OH⁻-mediated Si–O bond scission in the SiO2 model cluster Si(OSiH3)(OH)2-OSiH3 in water, A-type (associative) path, +1 explicit H2O, 1 M etchant
functional: ωB97M-V/SMD//B3LYP-D4
remark: this method missed its lab check; with so few waters the barrier may be far off
ΔG‡ at 25 °C (maximum rise in G from the reactants or any prior minimum): 51.6 kJ mol⁻¹
log10 of the Eyring rate constant per bond (s⁻¹) at 25 °C and 1 M etchant: 3.8
log k_2 (Eyring, per bond, k_2 in M⁻¹ s⁻¹, 25 °C, infinite dilution): 9.3

oxidation of the Si-H bond of SiH2(GeH3)-H (SiGe cluster model) by H2O2(aq) with HF(aq), stepwise oxidation mechanism, with 3 additional explicit waters, etchant as a preformed complex at 1 M
functional: PBE0-D3(BJ)/SMD//B3LYP-D4
remark: this method missed its lab check
ΔG‡ at 25 °C (maximum rise in G from the reactants or any prior minimum): 125.4 kJ mol⁻¹
log10 of the Eyring rate constant per bond (s⁻¹) at 25 °C and 1 M preassociated etchant: -9.2

the aqueous oxidation of the Si-Si bond of SiH(NH2)2-SiH3 (a cluster model of silicon-rich nitride) by HO2⁻, 3 further explicit waters, etchant at 1 mol/L, multistep oxidation
functional: r2SCAN-D4/SMD//B3LYP-D4
remark: this method missed its lab check; probably overstates the barrier, as another protonated group would leave first
Gibbs free energy barrier at 25 °C (largest rise from the reactants or any preceding minimum, including off-path minima): 23.4 kJ mol⁻¹
log10 of the Eyring rate constant per bond (s⁻¹) at 25 °C and 1 M etchant: 8.7

aqueous oxidation of the Si-H bond of SiH(CH3)2-H (a cluster model of hydrogen-rich SiC or SiCO) by HO2⁻, oxidation in a single elementary step, 1 molar etchant, 3 more waters included explicitly
functional: r2SCAN-D4/SMD//B3LYP-D4
remark: this method missed its lab check
ΔG‡ at 25 °C (maximum rise in G from the reactants or any prior minimum): 49.3 kJ mol⁻¹
log10 of the Eyring rate constant per bond (s⁻¹) at 25 °C and 1 M etchant: 4.2

aqueous cleavage of the Si-O bond of Si(OH)3-OC2H5 (a cluster model of deposited SiO2) by HF with H3O⁺, 1 M pre-complexed etchant, +3 explicit H2O, associative route, alternative to the lowest route found
functional: ωB97M-V/SMD//B3LYP-D4
remark: this method missed its lab check
ΔG‡ at 25 °C (maximum rise in G from the reactants or any prior minimum): 66.1 kJ mol⁻¹

OH⁻-mediated Ge–O bond scission in the GeO2 model cluster Ge(OH)3-OGe(OH)3 in water, A-type (associative) path, +1 explicit H2O, 1 M etchant
functional: ωB97M-V/C-PCM//B3LYP-D4
remark: this method missed its lab check; with so few waters the barrier may be far off
ΔG‡ at 25 °C (maximum rise in G from the reactants or any prior minimum): 39.5 kJ mol⁻¹
log10 of the Eyring rate constant per bond (s⁻¹) at 25 °C and 1 M etchant: 5.9

H2O2 cleavage of the Al-N bond in Al(NH2)2(NH3)-NHAl(NH2)2(NH3), a cluster model of AlN, in aqueous solution, with the O-O bond of H2O2 left intact, with 3 more explicit water molecules and 1 mol dm⁻³ etchant, entering group attaches to the metal first, not the most favourable route found
functional: ωB97M-V/C-PCM//B3LYP-D4
remark: this method missed its lab check; the metal has fewer neighbors than in many solids, so may react far more easily than its film; the metal may hold too few waters; ωB97M-V's barriers on metals are below measured ones; forms with a further bridge, which can be much lower, were left out
ΔG‡ at 25 °C (maximum rise in G from the reactants or any prior minimum): 67.0 kJ mol⁻¹

H3PO4-induced splitting of the Si–N bond in a water-solvated silicon nitride cluster (Si(NH2)3-NH2), 4 extra explicit H2O, [etchant] = 1 M, associative alternative to the lowest pathway found
functional: r2SCAN-D4/SMD//B3LYP-D4
remark: this method missed its lab check; rough, as a constrained structure stands in for a saddle; ωB97M-V's Si-N barriers are far below those from measured etch rates
ΔG‡ at 25 °C (maximum rise in G from the reactants or any prior minimum): 50.5 kJ mol⁻¹

attack of H2O2 on the oxidized titanium nitride surface model TiF3-NHTi(OH)3 in water that cleaves Ti–N and leaves O–O intact, with 3 extra explicit water molecules and 1 M etchant, route where the new group first attaches to the metal
functional: ωB97M-V/C-PCM//B3LYP-D4
remark: this method missed its lab check; the metal has fewer neighbors than in many solids, so may react far more easily than its film; the metal may hold too few waters; ωB97M-V's barriers on metals are below measured ones; forms with a further bridge, which can be much lower, were left out
ΔG‡ at 25 °C (maximum rise in G from the reactants or any prior minimum): 31.2 kJ mol⁻¹
log10 of the Eyring rate constant per bond (s⁻¹) at 25 °C and 1 M etchant: 7.3

Si–Si oxidation by ClO⁻(aq) in silicon modeled as the SiH(SiH3)(OH)-SiH3 cluster, oxidation in a single elementary step, 1 molar etchant, 3 more waters included explicitly
functional: PBE0-D3(BJ)/SMD//B3LYP-D4
remark: this method missed its lab check; only the oxidant's O transfer was searched, and its Cl transfer may be much faster
ΔG‡ at 25 °C (maximum rise in G from the reactants or any prior minimum): 42.8 kJ mol⁻¹
log10 of the Eyring rate constant per bond (s⁻¹) at 25 °C and 1 M etchant: 5.3

aqueous cleavage of the Si-O bond of Si(OH)3-OAs(OH)2 (a cluster model of arsenic-doped oxide) by F⁻ with NH4⁺, with 3 extra water molecules treated explicitly, 1 mol L⁻¹ preassembled etchant, via an associative pathway
functional: PBE0-D3(BJ)/SMD//B3LYP-D4
remark: this method missed its lab check
ΔG‡ at 25 °C (maximum rise in G from the reactants or any prior minimum): 46.1 kJ mol⁻¹
log10 of the Eyring rate constant per bond (s⁻¹) at 25 °C and 1 M preassociated etchant: 4.7

aq. ClO⁻ oxidation of SiH(GeH3)(OH)-GeH3 (Si-Ge bond, cluster model for SiGe), 3 extra explicit H2O, [etchant] = 1 M, multistep oxidation, not the lowest path found
functional: PBE0-D3(BJ)/SMD//B3LYP-D4
remark: this method missed its lab check; only the oxidant's O transfer was searched, and its Cl transfer may be much faster; ωB97M-V's barriers for Ge and SiGe are far above those from measured etch rates
ΔG‡ at 25 °C (maximum rise in G from the reactants or any prior minimum): 39.6 kJ mol⁻¹

the aqueous cleavage of the Si-Si bond of SiF2-Si on an edge of a ten-atom cage cut from silicon and capped with H, as on a (100) face (a cluster model of silicon) by HF2⁻ with NH4⁺, 3 further explicit waters, etchant at 1 mol/L, its parts already together, associative path
functional: r2SCAN-D4/SMD//B3LYP-D4
remark: this method missed its lab check
ΔG‡ at 25 °C (maximum rise in G from the reactants or any prior minimum): 50.4 kJ mol⁻¹
log10 of the Eyring rate constant per bond (s⁻¹) at 25 °C and 1 M preassociated etchant: 4.0

the aqueous cleavage of the Si-O bond of Si(OH)3-OSi(CH3)3 (a cluster model of a silylated oxide or low-k film) by HF with H3O⁺, 3 further explicit waters, etchant at 1 mol/L, its parts already together, an alternative to the lowest path found, associative path
functional: PBE0-D3(BJ)/SMD//B3LYP-D4
remark: this method missed its lab check
ΔG‡ at 25 °C (maximum rise in G from the reactants or any prior minimum): 77.4 kJ mol⁻¹

SiF3-CH2SiH3 (SiC or SiCO model cluster), Si-C bond cleavage by two HF in water, with 3 extra water molecules treated explicitly, 1 mol L⁻¹ preassembled etchant, via an associative pathway
functional: r2SCAN-D4/SMD//B3LYP-D4
remark: this method missed its lab check
ΔG‡ at 25 °C (maximum rise in G from the reactants or any prior minimum): 123.5 kJ mol⁻¹
log10 of the Eyring rate constant per bond (s⁻¹) at 25 °C and 1 M preassociated etchant: -8.8

H2F3⁻-mediated Si–O bond scission in the SiO2 model cluster Si(OSiH3)3-OSiH3 in water, with 3 extra explicit water molecules and 1 M etchant, via an associative route
functional: ωB97M-V/C-PCM//B3LYP-D4
remark: this method missed its lab check
ΔG‡ at 25 °C (maximum rise in G from the reactants or any prior minimum): 63.9 kJ mol⁻¹
log10 of the Eyring rate constant per bond (s⁻¹) at 25 °C and 1 M etchant: 1.6